{"compound": "MnGe3O8", "space_group": "Immm", "system": "temperature: 300", "method": "r2SCAN", "proportion of heat-carrying phonon scattering due to four-phonon interactions in an r2SCAN BTE calculation at 300 K [%]": 3.0, "phonon mean free path at 50% cumulative lattice thermal conductivity at 300 K (BTE, r2SCAN) [nm]": 77.0, "r2SCAN gain in phonon thermal conductivity at 300 K with all elements monoisotopic [%]": 4.2}
{"compound": "ScMoB2O6", "space_group": "R-3", "system": "temperature: 300", "method": "r2SCAN", "proportion of heat-carrying phonon scattering due to four-phonon interactions in an r2SCAN BTE calculation at 300 K [%]": 3.4, "phonon mean free path at 50% cumulative lattice thermal conductivity at 300 K (BTE, r2SCAN) [nm]": 53.8}
{"compound": "AlRa3N3", "space_group": "P63/m", "system": "temperature: 300", "method": "r2SCAN", "proportion of heat-carrying phonon scattering due to four-phonon interactions in an r2SCAN BTE calculation at 300 K [%]": 7.2, "phonon mean free path at 50% cumulative lattice thermal conductivity at 300 K (BTE, r2SCAN) [nm]": 28.3}
{"compound": "Al2ZnCa4Si3Te2", "space_group": "P63/mmc", "system": "temperature: 300", "method": "r2SCAN", "proportion of heat-carrying phonon scattering due to four-phonon interactions in an r2SCAN BTE calculation at 300 K [%]": 6.5, "phonon mean free path at 50% cumulative lattice thermal conductivity at 300 K (BTE, r2SCAN) [nm]": 28.4}
{"compound": "Hf2BiLaO7", "space_group": "P3121", "system": "temperature: 300", "method": "r2SCAN", "proportion of heat-carrying phonon scattering due to four-phonon interactions in an r2SCAN BTE calculation at 300 K [%]": 16.1, "phonon mean free path at 50% cumulative lattice thermal conductivity at 300 K (BTE, r2SCAN) [nm]": 14.5}
{"compound": "Mn3Cu10S8", "space_group": "Cc", "system": "temperature: 300", "method": "r2SCAN", "proportion of heat-carrying phonon scattering due to four-phonon interactions in an r2SCAN BTE calculation at 300 K [%]": 15.6, "phonon mean free path at 50% cumulative lattice thermal conductivity at 300 K (BTE, r2SCAN) [nm]": 13.6}
{"compound": "ZnBi2O6", "space_group": "P42/mnm", "system": "temperature: 300, grain: 50", "method": "r2SCAN", "proportion of heat-carrying phonon scattering due to four-phonon interactions in an r2SCAN BTE calculation at 300 K [%]": 6.9, "phonon mean free path at 50% cumulative lattice thermal conductivity at 300 K (BTE, r2SCAN) [nm]": 31.5, "proportion of κ_lat remaining with grain-boundary scattering in 50 nm grains at 300 K (r²SCAN meta-GGA) [%]": 57}
{"compound": "FeCaN", "space_group": "P4/mmm", "system": "temperature: 300", "method": "r2SCAN", "proportion of heat-carrying phonon scattering due to four-phonon interactions in an r2SCAN BTE calculation at 300 K [%]": 6.5, "phonon mean free path at 50% cumulative lattice thermal conductivity at 300 K (BTE, r2SCAN) [nm]": 50.7}
{"compound": "Mo9Ag2Tl2Se11", "space_group": "C2/c", "system": "temperature: 300", "method": "r2SCAN", "proportion of heat-carrying phonon scattering due to four-phonon interactions in an r2SCAN BTE calculation at 300 K [%]": 22.5, "phonon mean free path at 50% cumulative lattice thermal conductivity at 300 K (BTE, r2SCAN) [nm]": 1.6}
{"compound": "pyrite-type nickel fluoride", "system": "temperature: 300", "method": "r2SCAN", "proportion of heat-carrying phonon scattering due to four-phonon interactions in an r2SCAN BTE calculation at 300 K [%]": 4.8, "phonon mean free path at 50% cumulative lattice thermal conductivity at 300 K (BTE, r2SCAN) [nm]": 23.2}
{"compound": "Zn4B6O13", "space_group": "I-43m", "system": "temperature: 300", "method": "r2SCAN", "proportion of heat-carrying phonon scattering due to four-phonon interactions in an r2SCAN BTE calculation at 300 K [%]": 4.2}
{"compound": "MgEuSr2Si2O8", "space_group": "P21/c", "system": "temperature: 300", "method": "r2SCAN", "proportion of heat-carrying phonon scattering due to four-phonon interactions in an r2SCAN BTE calculation at 300 K [%]": 18.1, "phonon mean free path at 50% cumulative lattice thermal conductivity at 300 K (BTE, r2SCAN) [nm]": 2.9}
{"compound": "VMg3S4", "space_group": "Pm-3m", "system": "temperature: 300", "method": "r²SCAN+rVV10", "proportion of heat-carrying phonon scattering due to four-phonon interactions in an r2SCAN BTE calculation at 300 K [%]": 13.0, "phonon mean free path at 50% cumulative lattice thermal conductivity at 300 K (BTE, r2SCAN) [nm]": 75.2}
{"compound": "K3NaGa4O8", "space_group": "Pca21", "system": "temperature: 300", "method": "r2SCAN", "proportion of heat-carrying phonon scattering due to four-phonon interactions in an r2SCAN BTE calculation at 300 K [%]": 25.1, "phonon mean free path at 50% cumulative lattice thermal conductivity at 300 K (BTE, r2SCAN) [nm]": 5.5}
{"compound": "Be10Mn4MgAs10", "space_group": "C2/m", "system": "temperature: 300", "method": "r2SCAN", "proportion of heat-carrying phonon scattering due to four-phonon interactions in an r2SCAN BTE calculation at 300 K [%]": 14.4, "phonon mean free path at 50% cumulative lattice thermal conductivity at 300 K (BTE, r2SCAN) [nm]": 17.9}
{"compound": "Sc2S3", "space_group": "P63/m", "system": "temperature: 300", "method": "r2SCAN", "proportion of heat-carrying phonon scattering due to four-phonon interactions in an r2SCAN BTE calculation at 300 K [%]": 4.5, "phonon mean free path at 50% cumulative lattice thermal conductivity at 300 K (BTE, r2SCAN) [nm]": 18.3}